HSE06 on r2SCAN+rVV10 geometries predicts that a free-standing (-111) slab of monoclinic (P21/c) Hf0.5Zr0.5O2 with 2 cation layers (Hf and Zr in alternate planes, with 4 H2O taken up on each face per 44 Å² cell) (remark: not checked against measurements; some molecules are loosely bound and turn easily; sensitive to the arrangement of H) has a magnitude of the difference between its faces' vacuum levels of 0.02 eV and a change in ionisation energy from the bare film (from the bulk band edge, mean of both faces) of -1.57 eV.
r2SCAN on r2SCAN+rVV10 geometries gives an antipolar Pbca HfO2 (100) slab in vacuum (6 cation layers) (indexed on a 10.0 × 5.2 × 5.0 Å cell, with 1 H2O taken up on each face per 26 Å² cell) (remark: not checked against measurements; sensitive to the arrangement of H) a magnitude of the difference between its faces' vacuum levels of 0.00 eV.
r2SCAN on r2SCAN+rVV10 geometries gives an isolated slab with 4 metal-atom layers built from bulk ferroelectric Pca21 ZrO2 in the (010) orientation (polar axis c, with 2 H2O taken up on each face per 27 Å² cell) (remark: not checked against measurements; it may have no barrier to the lower form; sensitive to the arrangement of H; only metastable) a magnitude of the difference between its faces' vacuum levels of 0.00 eV.